Hf2N2Te (P63/mmc) by DFT-r2SCAN -> mass density 10.44 g/cm³, atomisation energy per atom 6.55 eV per atom, D(EF) 0.07 per eV per atom
GdNiO2 (C2/m) by r2SCAN+U -> mass density 6.41 g/cm³, energy relative to competing phases 297 meV atom⁻¹
Ag11Cd6HfSn5MoTe12Se12 (P1) by r2SCAN+rVV10 -> mass density 5.95 g/cm³, energy relative to competing phases 153 meV atom⁻¹, atomisation energy per atom 3.11 eV per atom
Cs2Ba2Te3 (R-3m) by r2SCAN+rVV10 -> mass density 4.65 g/cm³, energy relative to competing phases 99 meV atom⁻¹, atomisation energy per atom 3.58 eV per atom
LiSm2SbO6 (P21/c) by DFT-r2SCAN -> mass density 7.14 g/cm³, energy relative to competing phases 4 meV atom⁻¹
intermetallic BaRu2Ga9 (P6/mmm) by DFT-r2SCAN -> mass density 7.06 g/cm³, energy relative to competing phases 65 meV atom⁻¹, atomisation energy per atom 3.74 eV per atom, D(EF) 0.34 per eV per atom
LaTeI (Pnma) by r2SCAN+rVV10 -> mass density 6.20 g/cm³, energy relative to competing phases 78 meV atom⁻¹, atomisation energy per atom 4.49 eV per atom
strontium mercury hafnium oxide (Sr16HgHf7O32) (P2/m) by DFT-r2SCAN -> mass density 6.53 g/cm³, energy relative to competing phases 49 meV atom⁻¹, atomisation energy per atom 6.16 eV per atom
Cu7Ga8 (Pm-3m) by DFT-r2SCAN -> mass density 7.95 g/cm³, atomisation energy per atom 3.31 eV per atom, D(EF) 0.276 per eV per atom
Ca4Bi2O9 (P-3c1) by DFT-r2SCAN -> mass density 5.53 g/cm³, energy relative to competing phases 7 meV atom⁻¹, atomisation energy per atom 4.82 eV per atom
potassium manganese fluoride (KMn2F5) (Cmmm) by r2SCAN+U -> mass density 3.49 g/cm³, energy relative to competing phases 35 meV atom⁻¹
sodium scandium zirconium sulfide (Na3Sc8Zr3S16) (R3m) by DFT-PBEsol -> mass density 3.45 g/cm³, energy relative to competing phases 31 meV atom⁻¹, D(EF) 0.27 per eV per atom
Cs2Cu2TeS (Pmmn) by DFT-r2SCAN -> mass density 4.27 g/cm³, atomisation energy per atom 3.14 eV per atom
alpha-Sn (Fd-3m) by r2SCAN+rVV10 -> mass density 5.66 g/cm³, energy relative to competing phases 0 meV atom⁻¹, atomisation energy per atom 3.47 eV per atom, D(EF) 0.01 per eV per atom; vs experiment: density 5.8 g/cm³ (α, 293 K), cohesive energy 303 kJ/mol (diamond structure)
Hf3Zr3Ta2O6N2S8 (P1) by DFT-r2SCAN -> mass density 7.07 g/cm³, energy relative to competing phases 58 meV atom⁻¹, atomisation energy per atom 6.62 eV per atom
Rb13K4CuC18O18N18 (P1) by DFT-r2SCAN -> mass density 3.01 g/cm³, energy relative to competing phases 23 meV atom⁻¹, atomisation energy per atom 5.10 eV per atom
Zn2Ni(BF4)2F6 (R-3) by r2SCAN+rVV10 -> mass density 3.74 g/cm³, energy relative to competing phases 0 meV atom⁻¹, atomisation energy per atom 4.34 eV per atom
intermetallic Ni3Cu2Ga5 (P4/mmm) by DFT-r2SCAN -> mass density 8.73 g/cm³, energy relative to competing phases 124 meV atom⁻¹, atomisation energy per atom 3.81 eV per atom, D(EF) 0.28 per eV per atom
Sr6YAl(BO3)6 (R-3) by DFT-r2SCAN -> mass density 4.25 g/cm³, energy relative to competing phases -20 meV atom⁻¹, atomisation energy per atom 6.49 eV per atom
corundum-type In2O3 (R-3c) by DFT-r2SCAN -> mass density 7.23 g/cm³, energy relative to competing phases 21 meV atom⁻¹, atomisation energy per atom 4.49 eV per atom; vs experiment: density 7.31 g/cm³ (corundum type, calculated from cell); In2O3 (Ia-3): cohesive energy 4.49 eV per atom
intermetallic Ti3Au2ZnAl6 (P4/mmm) by r2SCAN+rVV10 -> mass density 6.86 g/cm³, energy relative to competing phases 3 meV atom⁻¹, atomisation energy per atom 4.37 eV per atom, D(EF) 0.42 per eV per atom
magnesium zinc oxide (Mg5Zn4O9) (C2/m) by DFT-r2SCAN -> mass density 5.13 g/cm³, energy relative to competing phases 41 meV atom⁻¹, atomisation energy per atom 4.56 eV per atom
holmium scandium selenide (HoSc7Se2) (Pma2) by DFT-r2SCAN -> mass density 4.39 g/cm³, energy relative to competing phases 40 meV atom⁻¹, D(EF) 0.66 per eV per atom
thallium copper scandium sulfide (TlCuSc2S4) (P2/m) by r2SCAN+rVV10 -> mass density 4.96 g/cm³, energy relative to competing phases 3 meV atom⁻¹, atomisation energy per atom 4.96 eV per atom
intermetallic Nb6AlBi (P4/mmm) by DFT-r2SCAN -> mass density 8.40 g/cm³, atomisation energy per atom 5.66 eV per atom, D(EF) 0.66 per eV per atom
magnesium zinc indium sulfide (Mg3ZnIn8S16) (P-4m2) by r2SCAN+rVV10 -> mass density 4.23 g/cm³, energy relative to competing phases 0 meV atom⁻¹, atomisation energy per atom 3.77 eV per atom
Hf4TiC5 (I4/m) by DFT-r2SCAN -> mass density 11.31 g/cm³, energy relative to competing phases 34 meV atom⁻¹, atomisation energy per atom 7.85 eV per atom, D(EF) 0.12 per eV per atom
Ni3PdB2 (Fmm2) by DFT-r2SCAN -> mass density 8.97 g/cm³, energy relative to competing phases 120 meV atom⁻¹, atomisation energy per atom 5.24 eV per atom, D(EF) 0.55 per eV per atom
lead zirconium oxide (PbZr2O6) (P21/c) by DFT-r2SCAN -> mass density 7.27 g/cm³
CdCm2Se4 (Fd-3m) by r2SCAN+rVV10 -> mass density 7.36 g/cm³, energy relative to competing phases 60 meV atom⁻¹, atomisation energy per atom 4.54 eV per atom
lanthanum silicide (La3Si2) (R-3) by DFT-r2SCAN -> mass density 5.28 g/cm³, energy relative to competing phases 53 meV atom⁻¹, atomisation energy per atom 4.89 eV per atom, D(EF) 0.67 per eV per atom; vs experiment: La3Si2 (P4/mbm): density 5.633 g/cm³ (X-ray)
MoAs2S (P-1) by DFT-r2SCAN -> mass density 5.63 g/cm³, energy relative to competing phases 25 meV atom⁻¹, atomisation energy per atom 4.02 eV per atom, D(EF) 0.14 per eV per atom